DFT results

rhombohedral KNaTa2O6 in R3, no. 146; MACE-MPA-0+D3(BJ) (machine-learned potential); shear modulus (VRH average): 40.07 GPa; Young's modulus (Voigt–Reuss–Hill average): 101.8 GPa; maximum zone-centre phonon frequency ω_max of the modelled cell: 791.1 cm-1; formation energy referenced to the R-3 phases of NaTaO3 and KTaO3: 15.71 meV per atom; Hill-averaged Poisson ratio: 0.271; aggregate compressional wave velocity VP: 4.574 km s⁻¹
orthorhombic Zr3TaSi2Ge2 in Fmmm, no. 69; PET-OMAD-S (machine-learned potential); shear modulus (VRH average): 39.37 GPa; Young's modulus (Voigt–Reuss–Hill average): 107.5 GPa; maximum zone-centre phonon frequency ω_max of the modelled cell: 350.7 cm-1
trigonal SrBiSbO6 in P312, no. 149; MACE-MPA-0 (machine-learned potential); shear modulus (VRH average): 38.52 GPa; Young's modulus (Voigt–Reuss–Hill average): 99.12 GPa; maximum zone-centre phonon frequency ω_max of the modelled cell: 600.9 cm-1; formation energy referenced to the P-31m phases of SrBi2O6 and SrSb2O6: 7.603 meV per atom; Hill-averaged Poisson ratio: 0.286; aggregate compressional wave velocity VP: 4.645 km s⁻¹
monoclinic Al4PSb2As in Cm, no. 8; DFT-PBE; shear modulus (VRH average): 34.89 GPa; Young's modulus (Voigt–Reuss–Hill average): 87.69 GPa; maximum zone-centre phonon frequency ω_max of the modelled cell: 390.2 cm-1; formation energy referenced to the Cm phases of Al4PAs3 and Al4PSb3: 8.163 meV per atom; Hill-averaged Poisson ratio: 0.257; Vickers hardness (empirical model): 5.268 GPa
rhombohedral Ga5PAs2Sb2 in R3m, no. 160; SevenNet-0 (machine-learned potential); shear modulus (VRH average): 18.54 GPa; Young's modulus (Voigt–Reuss–Hill average): 49.31 GPa; C11: 78.12 GPa; C12: 35.78 GPa; C13: 31.29 GPa; C33: 82.06 GPa
rhombohedral InSbSeTe2 in R3m, no. 160; PET-MAD-S 1.6+D3(BJ) (machine-learned potential); shear modulus (VRH average): 15.70 GPa; Young's modulus (Voigt–Reuss–Hill average): 40.80 GPa; C11: 76.94 GPa; C12: 30.32 GPa; C13: 18.90 GPa; C33: 38.34 GPa
Pd2Cu3 in R-3m; EAM (force field); shear modulus (VRH average): 37.36 GPa; Young's modulus (Voigt–Reuss–Hill average): 103.6 GPa; C11: 212.2 GPa; C12: 122.6 GPa; C13: 111.2 GPa; C33: 252.3 GPa
tetragonal Si2CGe in I-42d, no. 122; MACE-MPA-0 (machine-learned potential); shear modulus (VRH average): 38.83 GPa; Young's modulus (Voigt–Reuss–Hill average): 104.7 GPa; C11: 149.1 GPa; C12: 102.8 GPa; C13: 97.31 GPa; C33: 140.6 GPa
monoclinic PtNi5 in C2/m, no. 12; MEAM (force field); shear modulus (VRH average): 83.85 GPa; Young's modulus (Voigt–Reuss–Hill average): 220.8 GPa; Hill-averaged Poisson ratio: 0.317; aggregate compressional wave velocity VP: 5.208 km s⁻¹; polycrystalline transverse sound velocity: 2.698 km s⁻¹; elastic-constant Debye temperature TD: 395.6 K
tetragonal Sc2PBrCl2 in P4/mmm, no. 123; DFT-PBE; shear modulus (VRH average): 34.23 GPa; Young's modulus (Voigt–Reuss–Hill average): 86.04 GPa; C11: 131.7 GPa; C12: 22.58 GPa; C13: 12.09 GPa; C33: 176.3 GPa
triclinic Sn3GeS5Se3 in P1, no. 1; SevenNet-l3i5 (machine-learned potential); shear modulus (VRH average): 17.70 GPa; Young's modulus (Voigt–Reuss–Hill average): 45.10 GPa; maximum zone-centre phonon frequency ω_max of the modelled cell: 294.4 cm-1; formation energy referenced to the Cm phases of Sn4S5Se3 and Ge4S5Se3: 6.946 meV per atom
tetragonal ordered HgTe0.5S0.5 in P-4m2, no. 115; DFT (LDA) (remark: doubtful); shear modulus (VRH average): 11.10 GPa; Young's modulus (Voigt–Reuss–Hill average): 31.18 GPa; Hill-averaged Poisson ratio: 0.405; aggregate compressional wave velocity VP: 2.943 km s⁻¹; polycrystalline transverse sound velocity: 1.178 km s⁻¹; elastic-constant Debye temperature TD: 129.2 K
orthorhombic Zn5S3SeTe in Imm2, no. 44; PET-OMat-S (machine-learned potential); shear modulus (VRH average): 28.63 GPa; Young's modulus (Voigt–Reuss–Hill average): 74.02 GPa; Hill-averaged Poisson ratio: 0.293; aggregate compressional wave velocity VP: 4.595 km s⁻¹; polycrystalline transverse sound velocity: 2.488 km s⁻¹; elastic-constant Debye temperature TD: 292.3 K
cubic GaB3P4 in P-43m, no. 215; DFT-PBEsol; shear modulus (VRH average): 112.4 GPa; Young's modulus (Voigt–Reuss–Hill average): 265.7 GPa; maximum zone-centre phonon frequency ω_max of the modelled cell: 710.4 cm-1; formation energy referenced to the F-43m phases of GaP and BP: 208.2 meV per atom; Hill-averaged Poisson ratio: 0.182; Vickers hardness (empirical model): 16.98 GPa
tetragonal Hf5ZrSi2O16 in I-4m2, no. 119; MACE-MPA-0+D3(BJ) (machine-learned potential); shear modulus (VRH average): 92.62 GPa; Young's modulus (Voigt–Reuss–Hill average): 246.7 GPa; maximum zone-centre phonon frequency ω_max of the modelled cell: 807.2 cm-1; formation energy referenced to the P-43m phases of Zr3SiO8 and Hf3SiO8: 1.634 meV per atom; Hill-averaged Poisson ratio: 0.332; aggregate compressional wave velocity VP: 6.560 km s⁻¹
monoclinic Bi2Sb4Se3Te6 in C2/m, no. 12; PET-OMat-S+D3(BJ) (machine-learned potential); shear modulus (VRH average): 15.86 GPa; Young's modulus (Voigt–Reuss–Hill average): 40.14 GPa; Hill-averaged Poisson ratio: 0.265
tetragonal LaSi2NbO8 in I-4m2, no. 119; MACE-MPA-0 (machine-learned potential); shear modulus (VRH average): 54.74 GPa; Young's modulus (Voigt–Reuss–Hill average): 147.7 GPa; C11: 268.5 GPa; C12: 46.77 GPa; C13: 123.0 GPa; C33: 417.1 GPa
monoclinic MgZn3Cd2O6 in Cm, no. 8; SevenNet-0 (machine-learned potential); shear modulus (VRH average): 31.69 GPa; Young's modulus (Voigt–Reuss–Hill average): 87.08 GPa; maximum zone-centre phonon frequency ω_max of the modelled cell: 522.5 cm-1; formation energy referenced to the Cm phases of MgZn5O6 and MgCd5O6: 7.845 meV per atom; Hill-averaged Poisson ratio: 0.374; aggregate compressional wave velocity VP: 5.375 km s⁻¹
rhombohedral Al2NP in R3m, no. 160; MACE-MPA-0+D3(BJ) (machine-learned potential); shear modulus (VRH average): 51.19 GPa; Young's modulus (Voigt–Reuss–Hill average): 133.7 GPa; C11: 172.3 GPa; C12: 76.49 GPa; C13: 71.48 GPa; C33: 268.8 GPa
triclinic Rb2Au2ICl5 in P1, no. 1; PET-OMat-S+D3(BJ) (machine-learned potential); shear modulus (VRH average): 5.18 GPa; Young's modulus (Voigt–Reuss–Hill average): 13.89 GPa; maximum zone-centre phonon frequency ω_max of the modelled cell: 327.6 cm-1; formation energy referenced to the C2/m phases of RbAuI3 and RbAuCl3: -1.111 meV per atom; Hill-averaged Poisson ratio: 0.339; aggregate compressional wave velocity VP: 2.143 km s⁻¹
rhombohedral NaLiTaNbO6 in R3, no. 146; MACE-MPA-0 (machine-learned potential); shear modulus (VRH average): 56.49 GPa; Young's modulus (Voigt–Reuss–Hill average): 142.2 GPa; C11: 182.2 GPa; C12: 49.22 GPa; C13: 56.73 GPa; C33: 195.1 GPa
YSiGeTaO8 in I-4m2; MACE-MPA-0 (machine-learned potential); shear modulus (VRH average): 69.84 GPa; Young's modulus (Voigt–Reuss–Hill average): 185.4 GPa; C11: 302.4 GPa; C12: 65.59 GPa; C13: 118.7 GPa; C33: 454.6 GPa
monoclinic ordered Cs2Te0.5Se2.5 in Cm, no. 8; MACE-MPA-0 (machine-learned potential); shear modulus (VRH average): 5.57 GPa; Young's modulus (Voigt–Reuss–Hill average): 14.41 GPa; maximum zone-centre phonon frequency ω_max of the modelled cell: 236.7 cm-1; formation energy referenced to the Cc phases of Cs2Te3 and Cs2Se3: -14.94 meV per atom; Hill-averaged Poisson ratio: 0.293; aggregate compressional wave velocity VP: 2.135 km s⁻¹
Sn2GeSi in R3m; PET-OMat-S (machine-learned potential); shear modulus (VRH average): 31.00 GPa; Young's modulus (Voigt–Reuss–Hill average): 76.55 GPa; C11: 94.64 GPa; C12: 28.40 GPa; C13: 21.46 GPa; C33: 100.6 GPa
trigonal SnSi5C6 in P3m1, no. 156; GFN1-xTB (tight binding); shear modulus (VRH average): 125.5 GPa; Young's modulus (Voigt–Reuss–Hill average): 311.6 GPa; C11: 408.7 GPa; C12: 118.5 GPa
orthorhombic In3NPAs in Imm2, no. 44; DFT-PBEsol; shear modulus (VRH average): 30.45 GPa; Young's modulus (Voigt–Reuss–Hill average): 80.68 GPa; Hill-averaged Poisson ratio: 0.325; Vickers hardness (empirical model): 4.597 GPa; aggregate compressional wave velocity VP: 4.528 km s⁻¹; polycrystalline transverse sound velocity: 2.306 km s⁻¹
monoclinic In2Al3GaSb2As4 in C2, no. 5; PET-OMAD-S+D3(BJ) (machine-learned potential); shear modulus (VRH average): 25.96 GPa; Young's modulus (Voigt–Reuss–Hill average): 68.14 GPa; maximum zone-centre phonon frequency ω_max of the modelled cell: 350.7 cm-1; formation energy referenced to the Imm2 phases of InAl2SbAs2 and InGa2SbAs2: 6.934 meV per atom; Hill-averaged Poisson ratio: 0.312; Vickers hardness (empirical model): 3.920 GPa
rhombohedral Na2TaNbO6 in R3, no. 146; SevenNet-0 (machine-learned potential); shear modulus (VRH average): 51.44 GPa; Young's modulus (Voigt–Reuss–Hill average): 133.7 GPa; maximum zone-centre phonon frequency ω_max of the modelled cell: 899.4 cm-1; formation energy referenced to the R3c phases of NaNbO3 and NaTaO3: 2.836 meV per atom; Hill-averaged Poisson ratio: 0.299; aggregate compressional wave velocity VP: 5.679 km s⁻¹
trigonal Au5CuSn6 in P-3m1, no. 164; PET-OMAD-S (machine-learned potential); shear modulus (VRH average): 25.77 GPa; Young's modulus (Voigt–Reuss–Hill average): 70.24 GPa; C11: 110.5 GPa; C12: 73.75 GPa; C13: 62.48 GPa; C33: 152.9 GPa
orthorhombic CoNiPd2 in Pmm2, no. 25; EAM (force field); shear modulus (VRH average): 49.53 GPa; Young's modulus (Voigt–Reuss–Hill average): 135.5 GPa; maximum zone-centre phonon frequency ω_max of the modelled cell: 260.1 cm-1; Hill-averaged Poisson ratio: 0.368; aggregate compressional wave velocity VP: 4.767 km s⁻¹; polycrystalline transverse sound velocity: 2.178 km s⁻¹
cubic ordered Al0.75In0.25P in P-43m, no. 215; GFN1-xTB (tight binding); shear modulus (VRH average): 29.81 GPa; Young's modulus (Voigt–Reuss–Hill average): 78.24 GPa; formation energy referenced to the F-43m phases of InP and AlP: -133.0 meV per atom; Hill-averaged Poisson ratio: 0.312; Vickers hardness (empirical model): 4.502 GPa; aggregate compressional wave velocity VP: 6.103 km s⁻¹
monoclinic Y2Sc3InN6 in C2/m, no. 12; PET-OMat-S (machine-learned potential); shear modulus (VRH average): 114.2 GPa; Young's modulus (Voigt–Reuss–Hill average): 280.2 GPa; Hill-averaged Poisson ratio: 0.228; aggregate compressional wave velocity VP: 7.662 km s⁻¹; polycrystalline transverse sound velocity: 4.551 km s⁻¹; elastic-constant Debye temperature TD: 640.6 K